Computed values

We ran PBEsol on the (010) surface of FrRbCu2Te2 [Cm] (d_slab = 6.5 Å) and found that its calculated electronic band gap is 1.46 eV.

We ran PET-OMat-S (machine-learned potential) on Ti4NbCo5 [P4/mmm] and found that its G_Hill is 55.00 GPa, its aggregate Young's modulus Y (VRH) is 148.0 GPa, its c11 is 214.4 GPa, its c12 is 113.8 GPa, its c13 is 138.4 GPa and its c33 is 232.2 GPa.

When the (010) surface of In4AlN5 [Cm] (d_slab = 5.1 Å) is calculated with HISS, the VBM depth below vacuum is 5.95 eV.

When Co11NiZn4C2 [I4mm] is calculated with PBEsol, the calculated density is 8.776 g/cm³, the average nearest-neighbor distance is 2.126 Å, the a is 5.204 Å, the c-axis lattice parameter is 13.87 Å, the average nearest-neighbor distance for nickel atoms is 1.882 Å and the average nearest-neighbor distance for cobalt atoms is 2.057 Å.

When the (010) surface of Sc3InGaN5 [Imm2] (4.5 Å film) is calculated with HSE06, the VBM depth below vacuum is 4.55 eV.

When a neutral Ga-on-Al antisite in La5Ga4Al [P4/mmm] (40-atom cell) is calculated with r2SCAN, the near-Fermi-level density of states (DOS, window half-width ≈ 0.4 eV) is 0.559 states/eV per atom.

We ran HSE06 on Ni2CuAl [I4/mmm] and found that its calculated electronic band gap is 0.00 eV.

We ran HSE06 on NdAuSb2 [P4/nmm] (remark: doubtful: the run may have ended in a false, metastable or unconverged electronic or spin state) and found that its net magnetic moment μ is 0.82 Bohr magnetons per atom.

We ran HSE06 on the (010) surface of Hg2Zn2STe3 [Cm] (d_slab = 6.5 Å) and found that its specific surface energy is 0.16 J m⁻².

We ran HSE06 on a neutral Hf antisite on the Nb site (Hf(Nb)) (site 2 of 2) in HfNb2V3N6 [P3m1] (supercell of 48 atoms) and found that its near-Fermi-level density of states (DOS, window half-width ≈ 0.4 eV) is 0.233 states/eV per atom.

When a neutral Cd vacancy defect (VCd) (next to 1 O) in Cd2OS [P3m1] (supercell of 36 atoms) is calculated with HISS (remark: doubtful), the calculated largest gap near EF is 0.882 eV, the calculated E_LUMO − E_HOMO is 0.882 eV and the total spin moment per cell is 2 μ_B.

We ran PBEsol on Cu4SnSiS6 [Cm] and found that its transverse sound velocity vt of the polycrystalline aggregate is 2.628 km/s and its elastic-constant Debye temperature TD is 333.1 K.

We ran PBEsol on a neutral Al vacancy (14-fold site) in Ru3CoRh2Al6 [Cmmm] (36-atom cell) and found that its near-Fermi-level density of states (DOS, window half-width ≈ 0.4 eV) is 0.629 states/eV per atom.

When Mg2CdZn2Te5 [P1] is calculated with PBEsol, the a is 4.441 Å, the cell length b is 4.441 Å and the c-axis lattice parameter is 18.49 Å.

When a Nb-for-Ti substitution (NbTi) (site 3 of 3) in HfTi3Al2C2 [P3m1] (on 1 of 12 sublattice sites) is calculated with r2SCAN+SOC, the ΔE_sub is 0.23 eV.

We ran PBEsol on Zn substituting for Co in LaRh2CoB [P2/m] (1 in 6) and found that its near-Fermi-level density of states (DOS, window half-width ≈ 0.4 eV) is 0.541 states/eV per atom, its DOS spin polarization near EF is -30.00 %, its total spin moment per cell is 1.731 μ_B and its largest local magnetic moment (spin contribution) is 0.464 μ_B.

When a neutral C vacancy in Zr3AlC [Cmcm] (30-atom cell) is calculated with PBEsol, the near-Fermi-level density of states (DOS, window half-width ≈ 0.4 eV) is 0.792 states/eV per atom.

We ran r2SCAN on the (11-20) surface of NaGeP [P6_3mc] (d_slab = 9.0 Å) and found that its specific surface energy is 0.80 J m⁻².

When a neutral Cu self-interstitial (Cu(i)) in Zr3NiCu2Al3 [P31m] (vs. pure elements, 27 atoms/cell) is calculated with HSE06 (remark: doubtful: it includes the strain energy of another functional's geometry), the defect formation energy is 2.70 eV.

When the (110) surface of CuInSn2 [P4/mmm] (d_slab = 4.5 Å) is calculated with HSEsol, the calculated electronic band gap is 0.00 eV.

When a Se-for-O substitution (SeO) (next to 4 Gd) in pyrochlore gadolinium stannate (on 1 of 28 sublattice sites) is calculated with GAM, the total spin moment per cell is 56 μ_B and the largest local magnetic moment (spin contribution) is 6.753 μ_B.

When a neutral O vacancy defect (VO) (next to 3 Mg and 1 Pd) in Mg2PdO4 [Imma] (supercell of 56 atoms) is calculated with r2SCAN+D3(BJ), the calculated largest gap near EF is 0.421 eV and the calculated E_LUMO − E_HOMO is 0.355 eV.

When BeHg3S4 [I-42m] is calculated with PBEsol, the lowest optical-branch frequency at the BZ center (negative for an imaginary mode) is 30.07 cm-1.

We ran HSE06 on the (110) surface of In8Sn3 [C2/m] (d_slab = 4.3 Å) (remark: doubtful: it includes the strain energy of another functional's geometry) and found that its specific surface energy is 0.44 J m⁻².

We ran PBEsol on the (110) surface of Ti4MnCo5 [P4/mmm] (6.2 Å film) and found that its specific surface energy is 2.19 J m⁻².

When Ir4P5N3 [P1] is calculated with HSE06, the ΔEf is -0.33 eV/atom.

We ran r2SCAN on a neutral Al-on-Nb antisite (15-fold site) in Nb3AlC [Cmcm] (30-atom cell, from the pure elements) and found that its defect formation energy is 1.38 eV.

When a 2D slab of hafnium tungstate (HfW2O8) [P-3m1] (N = 2 layers) is calculated with r2SCAN+D3(BJ), the calculated minimum direct band gap is 4.367 eV.

When Ca4Cu6AlInSn8 [I-42m] is calculated with SG4, the near-Fermi-level density of states (DOS, window half-width ≈ 0.4 eV) is 0.266 states/eV per atom and the mixing enthalpy with respect to P-4m2 Ca2Cu3AlSn4 and P-4m2 Ca2Cu3InSn4 is -1.265 meV atom⁻¹.

When the (001) surface of Au3In2Bi2 [C2/m] (d_slab = 5.7 Å) is calculated with HSE06, the vacuum work function is 3.99 eV.

When InSbSe3 [P3m1] is calculated with rVV10, the mean atomic volume is 27.7 Å³/atom.

When SrScCuTe3 [P2_1/m] is calculated with MS1, the calculated electronic band gap is 0.46 eV.